- PtSr2H4 (I4/mmm, tetragonal): r2SCAN heat of formation -0.7 eV/atom
- PdNi3 (Pm-3m, cubic), on the lattice of Ni3Fe: r2SCAN mean density of states in a window of roughly ±0.2 eV centred on EF 1.214 states/eV per atom, mean carrier speed at the Fermi energy 3.147 10⁵ m/s, electron spin polarization in an energy window around EF -76.94 %, maximum site-projected spin moment 0.808 Bohr magnetons
- YGe (P21/m): revTPSS mean density of states in a window of roughly ±0.4 eV centred on EF 0.506 states/eV per atom
- CdTaI4 (C2/m, monoclinic): r2SCAN+D3(BJ) (remark: doubtful: the cells may be in different spin or electronic states, so their differences needn't come from the stated change; without LO-TO splitting) top zone-centre optical mode 170 1/cm
- LuSc2LaO6 (P3m1, trigonal), on the lattice of LaY2LuO6: r2SCAN average nearest-neighbor distance ⟨dNN⟩ 2.192 Å, d_avg (Sc site to first-shell neighbours) 2.289 Å
- MgZn4Se5 (I-4m2): r2SCAN (remark: without LO-TO splitting) top zone-centre optical mode 338 1/cm
- Zn5STe4 (I-4): Stillinger-Weber (force field) lowest zone-center optical phonon frequency (negative if imaginary) 85.29 1/cm
- GaRaO6I (P312, trigonal): r2SCAN+D4 (remark: without LO-TO splitting) top zone-centre optical mode 711 1/cm
- BiYNa2TeSe3 (Pm, monoclinic): PBEsol arithmetic mean of the Voigt and Reuss shear moduli 21.86 GPa, polycrystalline Young's modulus (Hill) 54.57 GPa, highest zone-center phonon frequency of the computed cell 189.7 1/cm, mixing enthalpy with respect to P2/m Na2YBiSe4 and P2/m Na2YBiTe4 5.424 meV atom⁻¹, Poisson's ratio from the Hill-averaged bulk and shear moduli 0.248, longitudinal wave velocity of the polycrystalline aggregate 3.472 km/s
- CoMn3La2Ge4 (C222, orthorhombic): PET-OMat-S (machine-learned potential) V/N 18 A^3/atom
- Al2Cs2N2S (C2/m, monoclinic): PET-OMAD-S (machine-learned potential) lowest zone-center optical phonon frequency (negative if imaginary) 37.38 1/cm
- B33 TiNi (Cmcm, orthorhombic), -1.5% biaxial strain in the (001) plane: HSEsol (remark: without LO-TO splitting) top zone-centre optical mode 278 1/cm
- Al3CuPt4 (P4/mmm, tetragonal): MACE-MPA-0 (machine-learned potential) (remark: without LO-TO splitting) top zone-centre optical mode 310 1/cm
- Sr2BaIn (P4mm): PBEsol mean density of states in a window of roughly ±0.2 eV centred on EF 0.912 states/eV per atom, mean carrier speed at the Fermi energy 2.755 10⁵ m/s, arithmetic mean of the Voigt and Reuss shear moduli 9.85 GPa, polycrystalline Young's modulus (Hill) 24.65 GPa, C11 29.01 GPa, C12 9.57 GPa
- double perovskite strontium aluminum tantalate, -2.4% uniaxial strain along [001]: HSE06 V/N 12 A^3/atom
- Ga5P2As3 (Imm2): r2SCAN V/N 22 A^3/atom